Computed values

Calculations on ZrLiSe<sub>2</sub> in P-3m1 (under uniaxial strain of +1.5% in the [0001] direction) with DFT (PBEsol) yield a D(E) averaged from about 0.2 eV below to about 0.2 eV above E<sub>F</sub> of 0.389 states/eV per atom, a ⟨v<sub>F</sub>⟩ of 5.383 10⁵ m/s, a strain energy of 1.049 meV per atom and an applied uniaxial stress (σ > 0 for tension) of 1.193 GPa.
With AM05, we obtain for Al<sub>4</sub>N<sub>3</sub>P in P-43m a mean atomic volume of 12.7 Å3/atom.
With M05-2X, we obtain for GaAl3PAs3 in Amm2 (-1.5% biaxial strain in the (001) plane) a computed band gap E<sub>g</sub> of 3.85 eV.
With optB88-vdW, we obtain for Ga<sub>2</sub>Cu<sub>2</sub>MgSr in P-3m1 a computed band gap E<sub>g</sub> of 0.00 eV.